Calculated properties

formula & symmetry & system & functional & remark & result \\
\hline
nickel zirconium germanide Ni2Zr2Ge3 & #63 & - & MACE-MPA-0 (machine-learned potential) & - & Voigt–Reuss–Hill shear modulus 78.22 GPa; Hill-averaged Young's modulus 199.4 GPa; Poisson's ratio (Hill) 0.275; polycrystalline longitudinal sound velocity 5.713 km s⁻¹; S-wave velocity of the polycrystalline material 3.183 km s⁻¹; elastic Debye temperature θD 419.6 K \\
intermetallic AuCu2In4(100) surface & #12 & slab thickness = 3.6 Å & HISS & doubtful: it includes the strain energy of another functional's geometry & γ_surf 0.86 J/m² \\
Pt2Sn3 & P63/mmc & Fe substituting for Pt, 25% Fe & HSE & - & average DOS within approximately ±0.4 eV of the Fermi level 0.279 states/eV per atom; spin polarization near EF -0.95 %; net spin magnetic moment per cell 2.902 Bohr magnetons; max. atomic spin moment ms 3.157 Bohr magnetons \\
NbWS3Se & #156 & substitutional bismuth impurity at the sulfur site (site 2 of 6), 1/24 substitution & r²SCAN & doubtful: the cell may not be fully relaxed & average DOS within approximately ±0.4 eV of the Fermi level 0.439 states/eV per atom \\
gallium aluminum antimonide Ga2AlSb3 & #157 & substitutional lead impurity at the aluminum site, 1/6 substitution & r2SCAN+rVV10 & doubtful & substitutional energy 1.33 eV \\
intermetallic Sr2Ca2Mg(100) surface & #139 & slab thickness = 4.2 Å & HSE & - & work function Φ 2.83 eV \\
strontium calcium telluride SrCa2Te3 & #71 & (001) slab, slab thickness = 6.8 Å & GGA-PBEsol & - & valence band maximum below the vacuum level 4.03 eV \\
magnesium aluminum oxide MgAl10O16 & #160 & neutral oxygen vacancy (site 4 of 8), 27-atom cell, μi = μi(pure element) & HSE & doubtful: it includes the strain energy of another functional's geometry & formation energy 6.86 eV \\
ZnSiO3 & #62 & substitutional indium impurity at the silicon site, 25% In-doped & r²SCAN & - & lattice constant a 5.032 Å; b-axis lattice constant 7.536 Å; lattice parameter c 4.895 Å; average distance from the dopant site to its 6 nearest neighbors 2.149 Å; per-atom volume change ΔV/V0 12.15 % \\
cubic MgO2(110) surface & - & slab thickness = 5.1 Å & mBEEF & - & EA 2.48 eV \\
intermetallic Pd2CuAl(100) surface & #139 & slab thickness = 10.0 Å & vdW-DF2 & - & work function Φ 4.60 eV \\
NaCl-type NpTe(110) surface & - & slab thickness = 8.6 Å & GGA-PBEsol & - & average DOS within approximately ±0.2 eV of the Fermi level 4.295 states/eV per atom; max. atomic spin moment ms 4.053 Bohr magnetons \\
neptunium arsenide NpAs2 & #129 & (100) slab, slab thickness = 5.9 Å & DFT-LDA & doubtful: it includes the strain energy of another functional's geometry & γ_surf 1.66 J/m² \\
iron indium oxide FeIn2O4 & #141 & neutral indium on the iron site, periodic cell with 28 atoms & HSE & - & net spin magnetic moment per cell 11.91 Bohr magnetons; max. atomic spin moment ms 3.525 Bohr magnetons \\
intermetallic PdNiAuIn2(11-20) surface & #156 & slab thickness = 4.3 Å & HSE & doubtful & average DOS within approximately ±0.2 eV of the Fermi level 0.423 states/eV per atom \\
InGa2BAs4 & #8 & - & MACE-MPA-0 (machine-learned potential) & without LO-TO splitting & highest optical phonon frequency at Γ 433 cm⁻¹ \\
Cd2GeAs4 & #62 & substitutional nickel impurity at the germanium site, 1/4 substitution & r²SCAN & - & lattice constant a 7.282 Å; b-axis lattice constant 7.476 Å; lattice parameter c 12.49 Å; average distance from the dopant site to its 4 nearest neighbors 2.315 Å; per-atom volume change ΔV/V0 -2.068 % \\
intermetallic HfTi2Al4(101) surface & #139 & slab thickness = 4.1 Å & SOGGA & - & work function Φ 4.36 eV \\
intermetallic NiBi2 & #205 & substitutional antimony impurity at the bismuth site, 1/16 substitution & GGA-PBEsol & - & average DOS within approximately ±0.4 eV of the Fermi level 0.511 states/eV per atom \\
intermetallic Ta7W5 & #65 & substitutional iron impurity at the tungsten site (next to 7 Ta and 7 W), 1/10 substitution & BLYP & - & average DOS within approximately ±0.4 eV of the Fermi level 0.769 states/eV per atom \\
Ba4SbTe2Br(100) surface & #139 & slab thickness = 6.9 Å & DFT-LDA & doubtful: it includes the strain energy of another functional's geometry & γ_surf 0.34 J/m² \\
CsLiTlBi & R3m & - & GGA-PBEsol & - & conduction-band effective mass 0.25 m_e \\
SrMo2Si2C & #123 & neutral hydrogen interstitial, 24-atom cell, μi = μi(pure element) & PET-OMat-S (machine-learned potential) & - & formation energy 0.09 eV \\
LiSrHTa2O7 & #40 & substitutional ruthenium impurity at the tantalum site (6-fold site), 12.5% Ru-doped & r2SCAN+D3(BJ)-ATM & doubtful: differences from other cells or methods may come from unequal k-meshes, smearings or other settings & max. atomic spin moment ms 1.688 Bohr magnetons \\
Zr4VC2N3 & #44 & - & vdW-DF2 & - & average DOS within approximately ±0.4 eV of the Fermi level 0.428 states/eV per atom \\
Bi6MoO12 & R-3 & - & AK13 & - & average high-frequency dielectric constant 5.831; n∞ (orientational average) 2.415 \\
La4N2SSe2(010) surface & #12 & slab thickness = 4.0 Å & HSE & - & calculated minimum direct band gap 2.192 eV \\
nickel aluminum germanide NiAlGe & #216 & (110) slab, slab thickness = 3.9 Å & SG4 & - & average DOS within approximately ±0.2 eV of the Fermi level 0.452 states/eV per atom \\
intermetallic Ti6PdIn & #200 & - & r²SCAN & - & average DOS within approximately ±0.4 eV of the Fermi level 1.190 states/eV per atom \\
CaGeO3 perovskite & #62 & substitutional palladium impurity at the calcium site, 1/8 substitution & HSE & - & lattice constant a 5.292 Å; b-axis lattice constant 7.429 Å; lattice parameter c 5.235 Å; average distance from the dopant site to its 8 nearest neighbors 2.472 Å; per-atom volume change ΔV/V0 -0.342 % \\
omega-Ti(10-11) surface & - & slab thickness = 15.9 Å & r²SCAN & - & average DOS within approximately ±0.2 eV of the Fermi level 1.138 states/eV per atom \\
intermetallic SrZn & - & film with its surfaces parallel to the (001) planes, ≈12-Å-thick layer & r²SCAN & - & work function Φ 2.76 eV \\